DFT results

Sc8RuCu2 in P-1, neutral Sc interstitial, 33-atom cell / DFT-LDA / density of states within about 0.4 eV of the Fermi energy: 0.967 states/eV per atom